DFT results

PrCoSb2 (P4/nmm) | r²SCAN (remark: 4f moments left out) | highest magnetic moment on any atom 1.41 μB | magnetic polarization J 0.00 T | absolute value of the spin polarization at E_F 0.00 % | energy gain of the FM state over the most stable alternative spin configuration -15 meV per magnetic atom
orthorhombic LaYCu10 (Pmmm) | r²SCAN | crystallographic density D_x 7.95 g/cm^3 | ΔE vs. competing phases -2 meV per atom | cohesive energy of the solid 4.08 eV per atom | Fermi-level density of states 0.52 per eV per atom
orthorhombic Dy2Co5B4 (021) (Fmmm) | r²SCAN | surface formation energy 2.40 J m-2
ScNb4C4 (I4/m) | r²SCAN | total magnetic moment per atom 0.00 μB/atom
CuInSeS (I212121) | r²SCAN | phonon thermal conductivity κ_ph in the direction where it is highest, from the Boltzmann equation with r2SCAN at room temperature 6.37 W/m-K
La4PtTe3 (Cmmm) | Boltzmann equation in the hybrid HSE06 | coherence (tunnelling) conductivity normalised to total κ_L at room temperature (HSE06 + BTE) 6.95 % | HSE06 mean relative line width of the phonon modes at room temperature from the Peierls-Boltzmann equation 1.90 %
orthorhombic Sb2Se2S (Pnma) | DD-RSH-CAM with spin-orbit coupling | calculated DD-RSH-CAM minimum direct gap minus fundamental gap 0.09 eV
tetragonal Bi3O2S3 (001) (I4/mmm) | r2SCAN+rVV10 | VBM depth below vacuum 4.74 eV
rhombohedral La2OSeF2 (R-3m) | r²SCAN | crystallographic density D_x 6.14 g/cm^3 | ΔE vs. competing phases 16 meV per atom | cohesive energy of the solid 6.25 eV per atom
tetragonal SrLa2Te4 (211) (I-42d) | r2SCAN+rVV10 | surface formation energy 0.67 J m-2
monoclinic ordered CuGa0.5Al0.5SeS (20-1) (C2) | r²SCAN | surface formation energy 0.51 J m-2
tetragonal Ag2CdSiTe4 (I-42m), temperature: 300 | GGA-PBEsol | κ_L in the highest-conductivity direction (BTE, PBEsol, 300 K) 1.27 W/m-K | directionally averaged isotopically pure lattice thermal conductivity κ_lat at room temperature from the Boltzmann transport equation with the PBEsol functional 1.23 W/m-K | 4ph share of the total scattering rate of heat-carrying phonons in a PBEsol phonon BTE calculation at room temperature 26.5 % | phonon mean free path at 50% cumulative lattice thermal conductivity at room temperature (BTE, PBEsol) 42.8 nm | a-axis lattice thermal conductivity at room temperature (BTE, PBEsol) 1.27 W/m-K | PBEsol phonon thermal conductivity in the b direction at room temperature from Boltzmann transport theory 1.27 W/m-K